Calculated properties

| crystal | space group | method | 450 nm reflectance [%] | 550 nm reflectance [%] | 633 nm reflectance [%] | 650 nm reflectance [%] |
|---|---|---|---|---|---|---|
| FeAlSi | I4mm, No. 107 | DFT (r2SCAN) | 48 | 45 | 44 | 43 |
| YW₂Si₂ | I4/mmm, No. 139 | DFT (r2SCAN) | 50 | 53 | 48 | 48 |
| Sr4PdAg3 | Pmm2 | DFT (r2SCAN) | 53 | 57 | 61 | 61 |
| iridium monoboride | P-6m2, No. 187 | DFT (r2SCAN) | 50 | 53 | 53 | 52 |
| Sr₂Pt₆SiB | R-3m, No. 166 | DFT (r2SCAN) | 54 | 53 | 57 | 57 |
| ZrRhCu4 | F-43m | DFT (r2SCAN) | 57 | 60 | 53 | 51 |
| Sr₂Ir₅Ga₄ | Fmmm, No. 69 | DFT (r2SCAN) | 46 | 50 | 57 | 59 |
| CoRh₂ | P4/nmm, No. 129 | DFT (r2SCAN) | 72 | 76 | 77 | 77 |
| Sc₂Pd₉Pt | P4/mmm, No. 123 | DFT (r2SCAN) | 58 | 54 | 47 | 48 |
| BaSrAuSi3 | Fmmm | DFT (r2SCAN) | 41 | 42 | 41 | 40 |
| YZn₁₂ | I4/mmm, No. 139 | DFT (r2SCAN) | 71 | 67 | 61 | 60 |
| HfZr₂Co | Pnma, No. 62 | DFT (r2SCAN) | 55 | 57 | 57 | 57 |
| La₄GeSbSe₂ | P2/m, No. 10 | r2SCAN+rVV10 | 33 | 30 | 29 | 30 |
| InTaSe₂ | P-6m2, No. 187 | DFT (r2SCAN) | 33 | 36 | 42 | 43 |
| CaYRh₄Sn₂ | P-6m2, No. 187 | DFT (r2SCAN) | 51 | 52 | 59 | 59 |
| TaNb14Sb | P4/mmm | DFT (r2SCAN) | 54 | 53 | 60 | 61 |
| Er₂Ni₂In | P4/mbm, No. 127 | DFT (r2SCAN) | 53 | 57 | 57 | 57 |
| SrY₄S₅ | C2/m, No. 12 | DFT (r2SCAN) | 20 | 65 | 78 | 79 |
| Zr3NiS | Pnma | DFT (r2SCAN) | 50 | 52 | 54 | 54 |
| CaMg4In2 | P42/mnm | DFT (r2SCAN) | 70 | 70 | 67 | 68 |
| Hf₄AgSi₄ | C2/m, No. 12 | DFT (r2SCAN) | 46 | 48 | 50 | 51 |
| Cu₂AgZn₂ | P4/mbm, No. 127 | DFT (r2SCAN) | 62 | 65 | 73 | 73 |
| Heusler ScNi₂Sn | Fm-3m, No. 225 | DFT (r2SCAN) | 39 | 40 | 57 | 56 |
| BaMg₄Sn₃ | P4/mmm, No. 123 | DFT (r2SCAN) | 60 | 54 | 50 | 49 |